Simulation summary

compound; space group; system; theory; distance between the Si-C neighbours that the load stretches most (at 0% tensile strain) [Å]; distance between the Si-C neighbours that the load stretches most (at 1.2% tensile strain) [Å]; distance between the Si-C neighbours that the load stretches most (at 3% tensile strain) [Å]; distance between the Si-C neighbours that the load stretches most (at 6% tensile strain) [Å]; distance between the Si-C neighbours that the load stretches most (at 9% tensile strain) [Å]; distance between the Si-C neighbours that the load stretches most (at 12% tensile strain) [Å]
cubic carborundum (SiC); F-43m; uniaxial deformation normal to the (110) planes, Poisson effect suppressed; DFT-r2SCAN; 1.886; 1.898; 1.918; 1.953; 1.990; 2.028